## ZnTiGa₂ (No. 123), lattice fixed to that of MgTiGa₂
WC results
elastic constant C13: 42.27 GPa
elastic constant C33: 163.7 GPa
elastic constant C44: 49.33 GPa
Poisson's ratio (Hill average): 0.210
longitudinal speed of sound in a polycrystal: 4.705 km/s
transverse speed of sound in a polycrystal: 2.852 km/s

## AuAlSiSe₄ (No. 82)
r2SCAN meta-GGA results
elastic constant C13: 35.23 GPa
elastic constant C33: 65.67 GPa
elastic constant C44: 27.08 GPa
Poisson's ratio (Hill average): 0.279
longitudinal speed of sound in a polycrystal: 3.619 km/s
transverse speed of sound in a polycrystal: 2.004 km/s

## Ba5Bi2OTe (P4/mmm)
GGA-PBEsol results
elastic constant C13: 17.82 GPa
elastic constant C33: 60.86 GPa
elastic constant C44: 14.08 GPa
Poisson's ratio (Hill average): 0.264
longitudinal speed of sound in a polycrystal: 3.130 km/s
transverse speed of sound in a polycrystal: 1.773 km/s

## V₂RhPt (No. 123)
GGA-PBEsol results
elastic constant C13: 175.5 GPa
elastic constant C33: 436.1 GPa
elastic constant C44: 154.6 GPa
Poisson's ratio (Hill average): 0.286
longitudinal speed of sound in a polycrystal: 5.985 km/s
transverse speed of sound in a polycrystal: 3.279 km/s

## Ti2WAl (P4/mmm)
DFT-LDA results
elastic constant C13: 114.1 GPa
elastic constant C33: 233.9 GPa
elastic constant C44: 86.22 GPa
Poisson's ratio (Hill average): 0.290
longitudinal speed of sound in a polycrystal: 5.725 km/s
transverse speed of sound in a polycrystal: 3.114 km/s

## CaBeSbH (No. 156)
r2SCAN meta-GGA results
elastic constant C13: 23.26 GPa
elastic constant C33: 88.44 GPa
elastic constant C44: 38.28 GPa
Poisson's ratio (Hill average): 0.195
longitudinal speed of sound in a polycrystal: 5.245 km/s
transverse speed of sound in a polycrystal: 3.228 km/s

## Ba₂PtNiSb₂ (No. 187)
GGA-PBEsol results
elastic constant C13: 31.87 GPa
elastic constant C33: 75.63 GPa
elastic constant C44: 24.89 GPa
largest spin moment on one atom: 0.160 μB
Poisson's ratio (Hill average): 0.324
longitudinal speed of sound in a polycrystal: 3.508 km/s

## Na2TeO4 (I4/mmm)
GGA-PBEsol results
elastic constant C13: 45.14 GPa
elastic constant C33: 135.2 GPa
elastic constant C44: 24.79 GPa
Poisson's ratio (Hill average): 0.280
longitudinal speed of sound in a polycrystal: 6.007 km/s
transverse speed of sound in a polycrystal: 3.320 km/s

## Mn₄FeIr₃ (No. 139)
r2SCAN meta-GGA results
elastic constant C13: 138.3 GPa
elastic constant C33: 271.9 GPa
elastic constant C44: 120.5 GPa
largest spin moment on one atom: 3.627 μB
Poisson's ratio (Hill average): 0.264
longitudinal speed of sound in a polycrystal: 4.823 km/s

## MgAg2TiSe4 (I-4)
r2SCAN meta-GGA results
elastic constant C13: 46.43 GPa
elastic constant C33: 59.47 GPa
elastic constant C44: 13.04 GPa
Poisson's ratio (Hill average): 0.402
longitudinal speed of sound in a polycrystal: 3.708 km/s
transverse speed of sound in a polycrystal: 1.502 km/s

## NbS₂ (No. 166)
rVV10 results
elastic constant C13: 14.55 GPa
elastic constant C33: 55.06 GPa
elastic constant C44: 4.15 GPa
Poisson's ratio (Hill average): 0.314

## Hf₂CoAl₃ (No. 194)
r2SCAN meta-GGA results
elastic constant C13: 67.04 GPa
elastic constant C33: 279.3 GPa
elastic constant C44: 112.0 GPa
largest spin moment on one atom: 1.201 μB
Poisson's ratio (Hill average): 0.193
longitudinal speed of sound in a polycrystal: 5.715 km/s

## Fe₅Si (No. 123)
r2SCAN meta-GGA results
elastic constant C13: 125.2 GPa
elastic constant C33: 319.7 GPa
elastic constant C44: 96.18 GPa
largest spin moment on one atom: 2.806 μB
Poisson's ratio (Hill average): 0.312

## RbIrS₂ (No. 164)
DFT-LDA results
elastic constant C13: 45.17 GPa
elastic constant C33: 127.3 GPa
elastic constant C44: 35.54 GPa
Poisson's ratio (Hill average): 0.278
longitudinal speed of sound in a polycrystal: 4.529 km/s
transverse speed of sound in a polycrystal: 2.510 km/s

## U₂Hf (No. 191)
GGA-PBEsol results
elastic constant C13: 39.45 GPa
elastic constant C33: 288.8 GPa
elastic constant C44: 115.8 GPa
Poisson's ratio (Hill average): 0.184
longitudinal speed of sound in a polycrystal: 3.812 km/s
transverse speed of sound in a polycrystal: 2.372 km/s

## LaInSe₃ (No. 160)
r2SCAN+D3(BJ) results
elastic constant C13: 17.35 GPa
elastic constant C33: 42.18 GPa
elastic constant C44: 11.70 GPa
Poisson's ratio (Hill average): 0.295

## Ba₂IrAl (No. 160)
r2SCAN meta-GGA results
elastic constant C13: 5.25 GPa
elastic constant C33: 24.59 GPa
elastic constant C44: 1.26 GPa
Poisson's ratio (Hill average): 0.383
longitudinal speed of sound in a polycrystal: 2.198 km/s
transverse speed of sound in a polycrystal: 0.958 km/s

## Ac2SeTeF2 (P-3m1)
r2SCAN meta-GGA results
elastic constant C13: 39.77 GPa
elastic constant C33: 104.7 GPa
elastic constant C44: 41.88 GPa
Poisson's ratio (Hill average): 0.265
longitudinal speed of sound in a polycrystal: 4.051 km/s
transverse speed of sound in a polycrystal: 2.291 km/s

## Ca4BiS2Cl (I4/mmm)
r2SCAN meta-GGA results
elastic constant C13: 17.98 GPa
elastic constant C33: 92.62 GPa
elastic constant C44: 24.31 GPa
Poisson's ratio (Hill average): 0.227
longitudinal speed of sound in a polycrystal: 4.852 km/s
transverse speed of sound in a polycrystal: 2.885 km/s

## VMnCoGe (No. 99)
GGA-PBEsol results
elastic constant C13: 153.2 GPa
elastic constant C33: 433.4 GPa
elastic constant C44: 80.89 GPa
Poisson's ratio (Hill average): 0.331
longitudinal speed of sound in a polycrystal: 6.471 km/s
transverse speed of sound in a polycrystal: 3.252 km/s

## In₄BP₅ (No. 119)
r2SCAN meta-GGA results
elastic constant C13: 59.43 GPa
elastic constant C33: 129.8 GPa
elastic constant C44: 36.94 GPa
Poisson's ratio (Hill average): 0.303
Vickers hardness (empirical estimate): 5.277 GPa
longitudinal speed of sound in a polycrystal: 5.184 km/s

## CaCoNi₃O₈ (No. 166)
GGA-PBEsol results
elastic constant C13: 44.66 GPa
elastic constant C33: 110.5 GPa
elastic constant C44: 24.52 GPa
largest spin moment on one atom: 0.219 μB
Poisson's ratio (Hill average): 0.304
longitudinal speed of sound in a polycrystal: 5.986 km/s

## UAsSe (No. 129)
GGA-PBEsol results
elastic constant C13: 51.62 GPa
elastic constant C33: 148.3 GPa
elastic constant C44: 56.27 GPa
largest spin moment on one atom: 1.977 μB
Poisson's ratio (Hill average): 0.270
longitudinal speed of sound in a polycrystal: 4.034 km/s
measured: ordered moment 1.36 μB (for U, neutron diffraction)

## Cs₂TeO₄ (No. 139)
GGA-PBEsol results
elastic constant C13: 19.35 GPa
elastic constant C33: 34.71 GPa
elastic constant C44: 15.94 GPa
Poisson's ratio (Hill average): 0.209
longitudinal speed of sound in a polycrystal: 3.689 km/s
transverse speed of sound in a polycrystal: 2.236 km/s

## Ti2Au2AlTl (P-4m2)
DFT-LDA results
elastic constant C13: 108.8 GPa
elastic constant C33: 180.9 GPa
elastic constant C44: 59.04 GPa
Poisson's ratio (Hill average): 0.335
longitudinal speed of sound in a polycrystal: 4.367 km/s
transverse speed of sound in a polycrystal: 2.178 km/s

## VWS3Se (P3m1)
rVV10 results
elastic constant C13: 13.17 GPa
elastic constant C33: 57.03 GPa
elastic constant C44: 11.33 GPa
largest spin moment on one atom: 0.806 μB
Poisson's ratio (Hill average): 0.255

## SrLa₂S₂F₄ (No. 139)
r2SCAN meta-GGA results
elastic constant C13: 65.55 GPa
elastic constant C33: 139.2 GPa
elastic constant C44: 49.36 GPa
Poisson's ratio (Hill average): 0.280
longitudinal speed of sound in a polycrystal: 5.495 km/s
transverse speed of sound in a polycrystal: 3.038 km/s

## CsBaBi (No. 129), at 3 GPa
GGA-PBEsol results
elastic constant C13: 19.34 GPa
elastic constant C33: 35.94 GPa
elastic constant C44: 0.72 GPa
Poisson's ratio (Hill average): 0.428
longitudinal speed of sound in a polycrystal: 2.128 km/s
transverse speed of sound in a polycrystal: 0.757 km/s

## Ta₂GaC (No. 166)
GGA-PBEsol results
elastic constant C13: 136.4 GPa
elastic constant C33: 305.1 GPa
elastic constant C44: 41.69 GPa
Poisson's ratio (Hill average): 0.337
longitudinal speed of sound in a polycrystal: 4.755 km/s
transverse speed of sound in a polycrystal: 2.356 km/s

## Pb₃CdS₄ (No. 166)
GGA-PBEsol results
elastic constant C13: 51.19 GPa
elastic constant C33: 92.91 GPa
elastic constant C44: 35.09 GPa
Poisson's ratio (Hill average): 0.322
longitudinal speed of sound in a polycrystal: 3.681 km/s
transverse speed of sound in a polycrystal: 1.887 km/s

## CaZnSi (P-6m2)
DFT-LDA results
elastic constant C13: 32.09 GPa
elastic constant C33: 71.97 GPa
elastic constant C44: 35.32 GPa
Poisson's ratio (Hill average): 0.221
longitudinal speed of sound in a polycrystal: 5.705 km/s
transverse speed of sound in a polycrystal: 3.416 km/s

## SnSeO (No. 144)
GGA-PBEsol results
elastic constant C13: 14.27 GPa
elastic constant C33: 45.75 GPa
elastic constant C44: 14.10 GPa
Poisson's ratio (Hill average): 0.292
longitudinal speed of sound in a polycrystal: 2.625 km/s
transverse speed of sound in a polycrystal: 1.422 km/s